Calculated properties

compound & case & method & remark & result \\
\hline
bare rutile SnO2(110) & ordered monolayer of the thiol C11H25NS (R-SH → RS* + H*, R = 11-aminoundecyl, H* on a surface anion), 3.11 molecules per nm², 2 per cell & rev-vdW-DF2 & sensitive to the slab's thickness & number of gauche bonds in the tails 0 per cell; mean number of bonds to the surface 1 per molecule; mean bond length from the molecule's S to the surface's Sn 2.50 Å \\
bare Pt(111) & ordered monolayer of the phosphonic acid C4H11O3P (R-PO(OH)2 → RPO3H* + ½ H2, R = butyl), 4.28 molecules per nm², 2 per cell & rev-vdW-DF2 & - & number of gauche bonds in the tails 0 per cell; mean number of bonds to the surface 2 per molecule; mean bond length from the molecule's O to the surface's Pt 2.17 Å \\
β-Si3N4(0001) with 6.0 OH and 6.0 NH per nm² & ordered monolayer of the aminosilane C10H16F9NSi (O-H* + R-SiMe2(NMe2) → O-SiMe2R* + HNMe2, R = 1H,1H,2H,2H-perfluorohexyl), 2 molecules per nm², 1 per cell & rev-vdW-DF2 & - & number of gauche bonds in the tails 0 per cell; mean number of bonds to the surface 1 per molecule; bond length from the molecule's Si to the surface's O 1.68 Å \\
unmodified titanium (0001) & ordered monolayer of the phosphonic acid C12H27O3P (R-PO(OH)2 → RPO3H* + ½ H2, R = dodecyl), molecules packed at 3.85 per nm², 2 to a cell & rev-vdW-DF2 & r2SCAN+rVV10's magnetism here may be an artefact; a packing that reacted further is lower, so the layer may not last; without spin, though the layer may be magnetic & number of gauche bonds in the tails 0 per cell; mean number of bonds to the surface 4 per molecule; mean bond length from the molecule's O to the surface's Ti 2.20 Å \\
unmodified copper (100) & ordered monolayer of the carboxylic acid C13H23F3O2 (R-COOH → RCOO* + ½ H2, R = 12,12,12-trifluorododecyl), molecules packed at 3.16 per nm², 1 to a cell & rev-vdW-DF2 & - & number of gauche bonds in the tails 0 per cell; mean number of bonds to the surface 3 per molecule; mean bond length from the molecule's O to the surface's Cu 2.09 Å \\
fully OH-capped 4H-SiC(0001) surface, one OH per topmost Si & ordered monolayer of the aminosilane C8H21NSi (O-H* + R-SiMe2(NMe2) → O-SiMe2R* + HNMe2, R = butyl), molecules packed at 2.04 per nm², 1 to a cell & rev-vdW-DF2 & on the hexagonally stacked one of this polytype's two terraces & number of gauche bonds in the tails 0 per cell; mean number of bonds to the surface 1 per molecule; bond length from the molecule's Si to the surface's O 1.68 Å \\
unmodified tantalum (110) & ordered monolayer of the phosphonic acid C4H11O3P (R-PO(OH)2 → RPO3* + H2, R = butyl), molecules packed at 4.35 per nm², 1 to a cell & rev-vdW-DF2 & - & number of gauche bonds in the tails 0 per cell; mean number of bonds to the surface 3 per molecule; mean bond length from the molecule's O to the surface's Ta 2.06 Å \\
unmodified ruthenium (0001) & ordered monolayer of the thiol C18H38S (R-SH → RS* + ½ H2, R = octadecyl), molecules packed at 4.54 per nm², 2 to a cell & rev-vdW-DF2 & - & number of gauche bonds in the tails 0 per cell; mean number of bonds to the surface 3 per molecule; mean bond length from the molecule's S to the surface's Ru 2.45 Å \\
unmodified aluminum (111) & ordered monolayer of the phosphonic acid C11H25O3P (R-PO(OH)2 → RPO3H* + ½ H2, R = undecyl), molecules packed at 4.15 per nm², 2 to a cell & rev-vdW-DF2 & - & number of gauche bonds in the tails 0 per cell; mean number of bonds to the surface 2 per molecule; mean bond length from the molecule's O to the surface's Al 1.94 Å \\
uncoated NiAl(110) substrate & ordered monolayer of the phosphonic acid C10H6F17O3P (R-PO(OH)2 → RPO3H* + ½ H2, R = 1H,1H,2H,2H-perfluorodecyl), molecules packed at 2.89 per nm², 1 to a cell & rev-vdW-DF2 & - & number of gauche bonds in the tails 0 per cell; mean number of bonds to the surface 2 per molecule; mean bond length from the molecule's O to the surface's Al 1.90 Å \\
diamond(111):H at full coverage (one H per topmost C atom) & ordered monolayer of the alkyne C6H10 (C-H* + R-C≡CH → C-CH=CHR*, R = butyl), molecules packed at 5.21 per nm², 2 to a cell & rev-vdW-DF2 & - & number of gauche bonds in the tails 0 per cell; mean number of bonds to the surface 1 per molecule; mean bond length from the molecule's C to the surface's C 1.53 Å \\
α-Al2O3(0001) hydroxylated to 15.3 bridge-bonded OH per nm² & ordered monolayer of the silanetriol C11H24O3Si (O-H* + R-Si(OH)3 → O-Si(OH)2R* + H2O, R = undec-10-enyl), molecules packed at 5.11 per nm², 1 to a cell & rev-vdW-DF2 & the silanes aren't cross-linked & number of gauche bonds in the tails 0 per cell; mean number of bonds to the surface 1 per molecule; bond length from the molecule's Si to the surface's O 1.66 Å \\
uncoated AlN(10-10) substrate & ordered monolayer of the thiol C4H10S (R-SH → RS* + H*, R = butyl, H* on a surface anion), molecules packed at 4.32 per nm², 2 to a cell & rev-vdW-DF2 & - & number of gauche bonds in the tails 0 per cell; mean number of bonds to the surface 1.5 per molecule; mean bond length from the molecule's S to the surface's Al 2.39 Å \\
uncoated TiC(100) substrate & ordered monolayer of the thiol C4H10S (R-SH → RS* + ½ H2, R = butyl), molecules packed at 3.57 per nm², 1 to a cell & rev-vdW-DF2 & - & number of gauche bonds in the tails 0 per cell; mean number of bonds to the surface 3 per molecule; bond length from the molecule's S to the surface's C 1.81 Å; mean bond length from the molecule's S to the surface's Ti 2.53 Å \\
unpassivated (110) face of rutile-structured TiO2 & ordered monolayer of the phosphonic acid C11H26NO3P (R-PO(OH)2 → RPO3H* + H*, R = 11-aminoundecyl, H* on a surface anion), molecules packed at 5.23 per nm², 2 to a cell & rev-vdW-DF2 & sensitive to the slab's thickness; not every molecule is bonded to the surface; protons moved, so the layer isn't quite the equation's product & number of gauche bonds in the tails 0 per cell; mean number of bonds to the surface 1 per molecule; mean bond length from the molecule's O to the surface's Ti 2.04 Å \\
unmodified palladium (111) & ordered monolayer of the thiol C4H10S (R-SH → RS* + ½ H2, R = butyl), molecules packed at 5.09 per nm², 1 to a cell & rev-vdW-DF2 & r2SCAN+rVV10's magnetism here may be an artefact & number of gauche bonds in the tails 0 per cell; mean number of bonds to the surface 3 per molecule; mean bond length from the molecule's S to the surface's Pd 2.46 Å \\
bare Ag(111) & ordered monolayer of the thiol C11H24OS (R-SH → RS* + ½ H2, R = 11-hydroxyundecyl), 3.97 molecules per nm², 2 per cell & rev-vdW-DF2 & without the metal adatoms that real thiolates bind & number of gauche bonds in the tails 0 per cell; mean number of bonds to the surface 2.5 per molecule; mean bond length from the molecule's S to the surface's Ag 2.58 Å \\
bare CoSi2(111), ending in a Si-Co-Si trilayer & ordered monolayer of the phosphonic acid C12H27O3P (R-PO(OH)2 → RPO3H* + ½ H2, R = dodecyl), molecules packed at 4.1 per nm², 2 to a cell & rev-vdW-DF2 & a proton has passed between the heads, so the equation gives their average form; includes a rearrangement of the surface & number of gauche bonds in the tails 0 per cell; mean number of bonds to the surface 2 per molecule; mean bond length from the molecule's O to the surface's Si 1.87 Å \\
bare WC(0001), ending in W & ordered monolayer of the thiol C12H26S (R-SH → RS* + ½ H2, R = dodecyl), 3.9 molecules per nm², 2 per cell & rev-vdW-DF2 & - & number of gauche bonds in the tails 0 per cell; mean number of bonds to the surface 3 per molecule; mean bond length from the molecule's S to the surface's W 2.51 Å \\
bare GaN(10-10) & ordered monolayer of the sulfonic acid C10H5F17O3S (R-SO3H → RSO3* + H*, R = 1H,1H,2H,2H-perfluorodecyl, H* on a surface anion), 3.04 molecules per nm², 1 per cell & rev-vdW-DF2 & - & number of gauche bonds in the tails 0 per cell; mean number of bonds to the surface 2 per molecule; mean bond length from the molecule's O to the surface's Ga 2.00 Å \\
unmodified rhodium (111) & ordered monolayer of the amine C8H19N (R-NH2 → RNH2*, R = octyl), molecules packed at 4.6 per nm², 2 to a cell & rev-vdW-DF2 & - & number of gauche bonds in the tails 0 per cell; mean number of bonds to the surface 1 per molecule; mean bond length from the molecule's N to the surface's Rh 2.17 Å \\